C2H8IN (space group #12) was studied in rVV10, where its lowest Γ-point phonon frequency excluding acoustic modes (imaginary reported as negative) equals 41.28 1/cm.

Within PET-MAD-S 1.6 (machine-learned potential), ZrSrBaS4 (space group #11) is found to have a lowest Γ-point phonon frequency excluding acoustic modes (imaginary reported as negative) of -62.69 1/cm.

Within Stillinger-Weber (force field), Cd3Zn3S2Te4 (space group P3m1) is found to have a lowest Γ-point phonon frequency excluding acoustic modes (imaginary reported as negative) of 30.63 1/cm.

Within PET-OMat-S (machine-learned potential), Ru10Cu2MoW3 (space group #123) is found to have a lowest Γ-point phonon frequency excluding acoustic modes (imaginary reported as negative) of 68.24 1/cm.